{"compound": "trigonal AgSbP2O8", "space_group": "P-3", "system": "n-type carriers", "method": "HSE06 with spin–orbit coupling", "Seebeck coefficient at 900 K and a carrier concentration of 1e+18 cm⁻³ [μV K⁻¹]": -561, "Seebeck coefficient at 900 K and a carrier concentration of 1e+19 cm⁻³ [μV K⁻¹]": -364, "Seebeck coefficient at 900 K and a carrier concentration of 1e+20 cm⁻³ [μV K⁻¹]": -178, "Seebeck coefficient at 900 K and a carrier concentration of 1e+21 cm⁻³ [μV K⁻¹]": -39}
{"compound": "rhombohedral AuBiSeS", "space_group": "R3m", "system": "p-type carriers", "method": "HSE06 with spin–orbit coupling", "Seebeck coefficient at 900 K and a carrier concentration of 1e+18 cm⁻³ [μV K⁻¹]": 22, "Seebeck coefficient at 900 K and a carrier concentration of 1e+19 cm⁻³ [μV K⁻¹]": 504, "Seebeck coefficient at 900 K and a carrier concentration of 1e+20 cm⁻³ [μV K⁻¹]": 381, "Seebeck coefficient at 900 K and a carrier concentration of 1e+21 cm⁻³ [μV K⁻¹]": 188}
{"compound": "triclinic Ba3Ge2B6O16", "space_group": "P-1", "system": "p-type carriers", "method": "r2SCAN with spin–orbit coupling", "remark": "The holes are so heavy that they may hop rather than move in bands, which the calculation assumes", "Seebeck coefficient at 900 K and a carrier concentration of 1e+18 cm⁻³ [μV K⁻¹]": 798, "Seebeck coefficient at 900 K and a carrier concentration of 1e+19 cm⁻³ [μV K⁻¹]": 599, "Seebeck coefficient at 900 K and a carrier concentration of 1e+20 cm⁻³ [μV K⁻¹]": 400, "Seebeck coefficient at 900 K and a carrier concentration of 1e+21 cm⁻³ [μV K⁻¹]": 199}
{"compound": "NaIO3", "space_group": "Pnma", "system": "electrons", "method": "r2SCAN with spin–orbit coupling", "Seebeck coefficient at 900 K and a carrier concentration of 1e+18 cm⁻³ [μV K⁻¹]": -744, "Seebeck coefficient at 900 K and a carrier concentration of 1e+19 cm⁻³ [μV K⁻¹]": -546, "Seebeck coefficient at 900 K and a carrier concentration of 1e+20 cm⁻³ [μV K⁻¹]": -348, "Seebeck coefficient at 900 K and a carrier concentration of 1e+21 cm⁻³ [μV K⁻¹]": -160}
{"compound": "orthorhombic MgTeO3", "space_group": "Pnma", "system": "p-type carriers", "method": "r2SCAN with spin–orbit coupling", "Seebeck coefficient at 900 K and a carrier concentration of 1e+18 cm⁻³ [μV K⁻¹]": 810, "Seebeck coefficient at 900 K and a carrier concentration of 1e+19 cm⁻³ [μV K⁻¹]": 611, "Seebeck coefficient at 900 K and a carrier concentration of 1e+20 cm⁻³ [μV K⁻¹]": 413, "Seebeck coefficient at 900 K and a carrier concentration of 1e+21 cm⁻³ [μV K⁻¹]": 215}
{"compound": "cubic Au3Y3Sb4", "space_group": "I-43d", "system": "p-type carriers", "method": "HSE06 with spin–orbit coupling", "Seebeck coefficient at 900 K and a carrier concentration of 1e+18 cm⁻³ [μV K⁻¹]": -66, "Seebeck coefficient at 900 K and a carrier concentration of 1e+19 cm⁻³ [μV K⁻¹]": 505, "Seebeck coefficient at 900 K and a carrier concentration of 1e+20 cm⁻³ [μV K⁻¹]": 344, "Seebeck coefficient at 900 K and a carrier concentration of 1e+21 cm⁻³ [μV K⁻¹]": 149}
{"compound": "SrAl4O7", "space_group": "Pmn21", "system": "holes", "method": "HSE06 with spin–orbit coupling", "remark": "The holes are so heavy that they may hop rather than move in bands, which the calculation assumes", "Seebeck coefficient at 900 K and a carrier concentration of 1e+18 cm⁻³ [μV K⁻¹]": 843, "Seebeck coefficient at 900 K and a carrier concentration of 1e+19 cm⁻³ [μV K⁻¹]": 645, "Seebeck coefficient at 900 K and a carrier concentration of 1e+20 cm⁻³ [μV K⁻¹]": 446, "Seebeck coefficient at 900 K and a carrier concentration of 1e+21 cm⁻³ [μV K⁻¹]": 250}
{"compound": "Sr2CaMgSe4", "space_group": "P2/m", "system": "holes", "method": "r2SCAN with spin–orbit coupling", "Seebeck coefficient at 900 K and a carrier concentration of 1e+18 cm⁻³ [μV K⁻¹]": 650, "Seebeck coefficient at 900 K and a carrier concentration of 1e+19 cm⁻³ [μV K⁻¹]": 452, "Seebeck coefficient at 900 K and a carrier concentration of 1e+20 cm⁻³ [μV K⁻¹]": 261, "Seebeck coefficient at 900 K and a carrier concentration of 1e+21 cm⁻³ [μV K⁻¹]": 106}
{"compound": "monoclinic SnTeSe4", "space_group": "C2/m", "system": "n-type carriers", "method": "r2SCAN with spin–orbit coupling", "remark": "The undoped crystal's own electrons and holes change the coefficient by 10 μV/K or more up to 10¹⁸ per cm³ at 300 K, up to 10¹⁹ at 600 K and up to 10²⁰ at 900 K, and the second set's often at heavier doping and lower temperature too. Those values hang on the gap, and on giving electrons and holes the same relaxation time. r2SCAN usually makes a gap too narrow. HSE06 gives these bands a gap of 0.47 eV", "Seebeck coefficient at 900 K and a carrier concentration of 1e+18 cm⁻³ [μV K⁻¹]": -43, "Seebeck coefficient at 900 K and a carrier concentration of 1e+19 cm⁻³ [μV K⁻¹]": -78, "Seebeck coefficient at 900 K and a carrier concentration of 1e+20 cm⁻³ [μV K⁻¹]": -196, "Seebeck coefficient at 900 K and a carrier concentration of 1e+21 cm⁻³ [μV K⁻¹]": -88}
{"compound": "Ga2SiS", "space_group": "I-42d", "system": "electrons", "method": "HSE06 with spin–orbit coupling", "Seebeck coefficient at 900 K and a carrier concentration of 1e+18 cm⁻³ [μV K⁻¹]": -702, "Seebeck coefficient at 900 K and a carrier concentration of 1e+19 cm⁻³ [μV K⁻¹]": -504, "Seebeck coefficient at 900 K and a carrier concentration of 1e+20 cm⁻³ [μV K⁻¹]": -310, "Seebeck coefficient at 900 K and a carrier concentration of 1e+21 cm⁻³ [μV K⁻¹]": -142}
{"compound": "orthorhombic SnMg2GeN4", "space_group": "Pmn21", "system": "n-type carriers", "method": "HSE06 with spin–orbit coupling", "Seebeck coefficient at 900 K and a carrier concentration of 1e+18 cm⁻³ [μV K⁻¹]": -443, "Seebeck coefficient at 900 K and a carrier concentration of 1e+19 cm⁻³ [μV K⁻¹]": -250, "Seebeck coefficient at 900 K and a carrier concentration of 1e+20 cm⁻³ [μV K⁻¹]": -94}
{"compound": "orthorhombic SiSe2", "space_group": "Ibam", "system": "electrons", "method": "HSE06 with spin–orbit coupling", "Seebeck coefficient at 900 K and a carrier concentration of 1e+18 cm⁻³ [μV K⁻¹]": -603, "Seebeck coefficient at 900 K and a carrier concentration of 1e+19 cm⁻³ [μV K⁻¹]": -406, "Seebeck coefficient at 900 K and a carrier concentration of 1e+20 cm⁻³ [μV K⁻¹]": -217, "Seebeck coefficient at 900 K and a carrier concentration of 1e+21 cm⁻³ [μV K⁻¹]": -89}
{"compound": "monoclinic VAlO4", "space_group": "C2/m", "system": "n-type carriers", "method": "r2SCAN with spin–orbit coupling", "Seebeck coefficient at 900 K and a carrier concentration of 1e+18 cm⁻³ [μV K⁻¹]": -893, "Seebeck coefficient at 900 K and a carrier concentration of 1e+19 cm⁻³ [μV K⁻¹]": -695, "Seebeck coefficient at 900 K and a carrier concentration of 1e+20 cm⁻³ [μV K⁻¹]": -496, "Seebeck coefficient at 900 K and a carrier concentration of 1e+21 cm⁻³ [μV K⁻¹]": -296}
{"compound": "triclinic GaPO3S", "space_group": "P1", "system": "p-type carriers", "method": "r2SCAN with spin–orbit coupling", "Seebeck coefficient at 900 K and a carrier concentration of 1e+18 cm⁻³ [μV K⁻¹]": 812, "Seebeck coefficient at 900 K and a carrier concentration of 1e+19 cm⁻³ [μV K⁻¹]": 614, "Seebeck coefficient at 900 K and a carrier concentration of 1e+20 cm⁻³ [μV K⁻¹]": 415, "Seebeck coefficient at 900 K and a carrier concentration of 1e+21 cm⁻³ [μV K⁻¹]": 216}
{"compound": "orthorhombic NiZrGe", "space_group": "Pnma", "system": "p-type carriers", "method": "r2SCAN with spin–orbit coupling", "remark": "The undoped crystal's own electrons and holes change the coefficient by 10 μV/K or more up to 10²¹ per cm³ at 300 K, up to 10²¹ at 600 K and up to 10²¹ at 900 K, and the second set's often at heavier doping and lower temperature too. Those values, of which some even have their sign reversed, hang on the overlap, and on giving electrons and holes the same relaxation time. HSE06 gives these bands no gap", "Seebeck coefficient at 900 K and a carrier concentration of 1e+18 cm⁻³ [μV K⁻¹]": -56, "Seebeck coefficient at 900 K and a carrier concentration of 1e+19 cm⁻³ [μV K⁻¹]": -56, "Seebeck coefficient at 900 K and a carrier concentration of 1e+20 cm⁻³ [μV K⁻¹]": -53, "Seebeck coefficient at 900 K and a carrier concentration of 1e+21 cm⁻³ [μV K⁻¹]": -15}
{"compound": "orthorhombic VAgK2S4", "space_group": "Fddd", "system": "n-type carriers", "method": "r2SCAN with spin–orbit coupling", "remark": "The undoped crystal's own electrons and holes change the coefficient by 10 μV/K or more up to 10¹⁸ per cm³ at 900 K, and the second set's often at heavier doping and lower temperature too. Those values hang on the gap, and on giving electrons and holes the same relaxation time. r2SCAN usually makes a gap too narrow. HSE06 gives these bands a gap of 2.31 eV; The electrons are so heavy that they may hop rather than move in bands, which the calculation assumes", "Seebeck coefficient at 900 K and a carrier concentration of 1e+18 cm⁻³ [μV K⁻¹]": -791, "Seebeck coefficient at 900 K and a carrier concentration of 1e+19 cm⁻³ [μV K⁻¹]": -638, "Seebeck coefficient at 900 K and a carrier concentration of 1e+20 cm⁻³ [μV K⁻¹]": -441, "Seebeck coefficient at 900 K and a carrier concentration of 1e+21 cm⁻³ [μV K⁻¹]": -245}
{"compound": "orthorhombic CdSrK2Sb2", "space_group": "Pmc21", "system": "n-type carriers", "method": "r2SCAN with spin–orbit coupling", "remark": "The undoped crystal's own electrons and holes change the coefficient by 10 μV/K or more up to 10¹⁸ per cm³ at 900 K, and the second set's often at heavier doping and lower temperature too. Those values hang on the gap, and on giving electrons and holes the same relaxation time. r2SCAN usually makes a gap too narrow. HSE06 gives these bands a gap of 0.73 eV", "Seebeck coefficient at 900 K and a carrier concentration of 1e+18 cm⁻³ [μV K⁻¹]": -316, "Seebeck coefficient at 900 K and a carrier concentration of 1e+19 cm⁻³ [μV K⁻¹]": -238, "Seebeck coefficient at 900 K and a carrier concentration of 1e+20 cm⁻³ [μV K⁻¹]": -115}
{"compound": "anti-bixbyite Mg3N2", "system": "p-type carriers", "method": "r2SCAN with spin–orbit coupling", "Seebeck coefficient at 900 K and a carrier concentration of 1e+18 cm⁻³ [μV K⁻¹]": 883, "Seebeck coefficient at 900 K and a carrier concentration of 1e+19 cm⁻³ [μV K⁻¹]": 685, "Seebeck coefficient at 900 K and a carrier concentration of 1e+20 cm⁻³ [μV K⁻¹]": 487, "Seebeck coefficient at 900 K and a carrier concentration of 1e+21 cm⁻³ [μV K⁻¹]": 289}
{"compound": "rhombohedral CaCN2", "space_group": "R-3m", "system": "p-type carriers", "method": "HSE06 with spin–orbit coupling", "Seebeck coefficient at 900 K and a carrier concentration of 1e+18 cm⁻³ [μV K⁻¹]": 726, "Seebeck coefficient at 900 K and a carrier concentration of 1e+19 cm⁻³ [μV K⁻¹]": 528, "Seebeck coefficient at 900 K and a carrier concentration of 1e+20 cm⁻³ [μV K⁻¹]": 332, "Seebeck coefficient at 900 K and a carrier concentration of 1e+21 cm⁻³ [μV K⁻¹]": 155}
{"compound": "monoclinic BaN3Cl", "space_group": "P21/m", "system": "n-type carriers", "method": "r2SCAN with spin–orbit coupling", "Seebeck coefficient at 900 K and a carrier concentration of 1e+18 cm⁻³ [μV K⁻¹]": -651, "Seebeck coefficient at 900 K and a carrier concentration of 1e+19 cm⁻³ [μV K⁻¹]": -453, "Seebeck coefficient at 900 K and a carrier concentration of 1e+20 cm⁻³ [μV K⁻¹]": -258, "Seebeck coefficient at 900 K and a carrier concentration of 1e+21 cm⁻³ [μV K⁻¹]": -91}
{"compound": "hexagonal WO3", "space_group": "P63/mcm", "system": "n-type carriers", "method": "r2SCAN with spin–orbit coupling", "Seebeck coefficient at 900 K and a carrier concentration of 1e+18 cm⁻³ [μV K⁻¹]": -617, "Seebeck coefficient at 900 K and a carrier concentration of 1e+19 cm⁻³ [μV K⁻¹]": -421, "Seebeck coefficient at 900 K and a carrier concentration of 1e+20 cm⁻³ [μV K⁻¹]": -242, "Seebeck coefficient at 900 K and a carrier concentration of 1e+21 cm⁻³ [μV K⁻¹]": -88}
{"compound": "rhombohedral SmNaSe2", "space_group": "R-3m", "system": "p-type carriers", "method": "r2SCAN with spin–orbit coupling", "Seebeck coefficient at 900 K and a carrier concentration of 1e+18 cm⁻³ [μV K⁻¹]": 703, "Seebeck coefficient at 900 K and a carrier concentration of 1e+19 cm⁻³ [μV K⁻¹]": 505, "Seebeck coefficient at 900 K and a carrier concentration of 1e+20 cm⁻³ [μV K⁻¹]": 310, "Seebeck coefficient at 900 K and a carrier concentration of 1e+21 cm⁻³ [μV K⁻¹]": 132}
{"compound": "monoclinic Ca5GeSe6", "space_group": "C2/m", "system": "n-type carriers", "method": "HSE06 with spin–orbit coupling", "Seebeck coefficient at 900 K and a carrier concentration of 1e+18 cm⁻³ [μV K⁻¹]": -634, "Seebeck coefficient at 900 K and a carrier concentration of 1e+19 cm⁻³ [μV K⁻¹]": -436, "Seebeck coefficient at 900 K and a carrier concentration of 1e+20 cm⁻³ [μV K⁻¹]": -242, "Seebeck coefficient at 900 K and a carrier concentration of 1e+21 cm⁻³ [μV K⁻¹]": -78}
{"compound": "tetragonal Ga2ZnTe4", "space_group": "P-42m", "system": "n-type carriers", "method": "r2SCAN with spin–orbit coupling", "remark": "The undoped crystal's own electrons and holes change the coefficient by 10 μV/K or more up to 10¹⁸ per cm³ at 900 K, and the second set's often at heavier doping and lower temperature too. Those values hang on the gap, and on giving electrons and holes the same relaxation time. r2SCAN usually makes a gap too narrow. HSE06 gives these bands a gap of 1.08 eV", "Seebeck coefficient at 900 K and a carrier concentration of 1e+18 cm⁻³ [μV K⁻¹]": -453, "Seebeck coefficient at 900 K and a carrier concentration of 1e+19 cm⁻³ [μV K⁻¹]": -377, "Seebeck coefficient at 900 K and a carrier concentration of 1e+20 cm⁻³ [μV K⁻¹]": -197, "Seebeck coefficient at 900 K and a carrier concentration of 1e+21 cm⁻³ [μV K⁻¹]": -73}
{"compound": "triclinic Sr3Ge2B6O16", "space_group": "P-1", "system": "n-type carriers", "method": "HSE06 with spin–orbit coupling", "Seebeck coefficient at 900 K and a carrier concentration of 1e+18 cm⁻³ [μV K⁻¹]": -570, "Seebeck coefficient at 900 K and a carrier concentration of 1e+19 cm⁻³ [μV K⁻¹]": -373, "Seebeck coefficient at 900 K and a carrier concentration of 1e+20 cm⁻³ [μV K⁻¹]": -186, "Seebeck coefficient at 900 K and a carrier concentration of 1e+21 cm⁻³ [μV K⁻¹]": -48}
{"compound": "Ti(PO4)F", "space_group": "C2/c", "system": "holes", "method": "r2SCAN with spin–orbit coupling", "Seebeck coefficient at 900 K and a carrier concentration of 1e+18 cm⁻³ [μV K⁻¹]": 855, "Seebeck coefficient at 900 K and a carrier concentration of 1e+19 cm⁻³ [μV K⁻¹]": 657, "Seebeck coefficient at 900 K and a carrier concentration of 1e+20 cm⁻³ [μV K⁻¹]": 458, "Seebeck coefficient at 900 K and a carrier concentration of 1e+21 cm⁻³ [μV K⁻¹]": 261}
{"compound": "BaBi4O6Br2", "space_group": "I4/mmm", "system": "electrons", "method": "HSE06 with spin–orbit coupling", "Seebeck coefficient at 900 K and a carrier concentration of 1e+18 cm⁻³ [μV K⁻¹]": -77, "Seebeck coefficient at 900 K and a carrier concentration of 1e+19 cm⁻³ [μV K⁻¹]": -82, "Seebeck coefficient at 900 K and a carrier concentration of 1e+20 cm⁻³ [μV K⁻¹]": -103}
{"compound": "monoclinic TiAs2O7", "space_group": "C2/c", "system": "n-type carriers", "method": "r2SCAN with spin–orbit coupling", "Seebeck coefficient at 900 K and a carrier concentration of 1e+18 cm⁻³ [μV K⁻¹]": -791, "Seebeck coefficient at 900 K and a carrier concentration of 1e+19 cm⁻³ [μV K⁻¹]": -593, "Seebeck coefficient at 900 K and a carrier concentration of 1e+20 cm⁻³ [μV K⁻¹]": -395, "Seebeck coefficient at 900 K and a carrier concentration of 1e+21 cm⁻³ [μV K⁻¹]": -203}
{"compound": "tetragonal ZrO2", "system": "p-type carriers", "method": "r2SCAN with spin–orbit coupling", "Seebeck coefficient at 900 K and a carrier concentration of 1e+18 cm⁻³ [μV K⁻¹]": 904, "Seebeck coefficient at 900 K and a carrier concentration of 1e+19 cm⁻³ [μV K⁻¹]": 706, "Seebeck coefficient at 900 K and a carrier concentration of 1e+20 cm⁻³ [μV K⁻¹]": 508, "Seebeck coefficient at 900 K and a carrier concentration of 1e+21 cm⁻³ [μV K⁻¹]": 311}
{"compound": "tetragonal PtCs2H4", "space_group": "P42/mnm", "system": "n-type carriers", "method": "HSE06 with spin–orbit coupling", "Seebeck coefficient at 900 K and a carrier concentration of 1e+18 cm⁻³ [μV K⁻¹]": -806, "Seebeck coefficient at 900 K and a carrier concentration of 1e+19 cm⁻³ [μV K⁻¹]": -607, "Seebeck coefficient at 900 K and a carrier concentration of 1e+20 cm⁻³ [μV K⁻¹]": -409, "Seebeck coefficient at 900 K and a carrier concentration of 1e+21 cm⁻³ [μV K⁻¹]": -211}
{"compound": "cubic TlSc3C", "space_group": "Pm-3m", "system": "n-type carriers", "method": "r2SCAN with spin–orbit coupling", "remark": "The undoped crystal's own electrons and holes change the coefficient by 10 μV/K or more up to 10²⁰ per cm³ at 300 K, up to 10²⁰ at 600 K and up to 10²¹ at 900 K, and the second set's often at heavier doping and lower temperature too. Those values, of which some even have their sign reversed, hang on the overlap, and on giving electrons and holes the same relaxation time. r2SCAN can close a real gap. HSE06 gives these bands no gap", "Seebeck coefficient at 900 K and a carrier concentration of 1e+18 cm⁻³ [μV K⁻¹]": 7, "Seebeck coefficient at 900 K and a carrier concentration of 1e+19 cm⁻³ [μV K⁻¹]": 4, "Seebeck coefficient at 900 K and a carrier concentration of 1e+20 cm⁻³ [μV K⁻¹]": -20, "Seebeck coefficient at 900 K and a carrier concentration of 1e+21 cm⁻³ [μV K⁻¹]": -123}
{"compound": "Sc3InS6", "space_group": "R3", "system": "electrons", "method": "r2SCAN with spin–orbit coupling", "Seebeck coefficient at 900 K and a carrier concentration of 1e+18 cm⁻³ [μV K⁻¹]": -734, "Seebeck coefficient at 900 K and a carrier concentration of 1e+19 cm⁻³ [μV K⁻¹]": -535, "Seebeck coefficient at 900 K and a carrier concentration of 1e+20 cm⁻³ [μV K⁻¹]": -337, "Seebeck coefficient at 900 K and a carrier concentration of 1e+21 cm⁻³ [μV K⁻¹]": -141}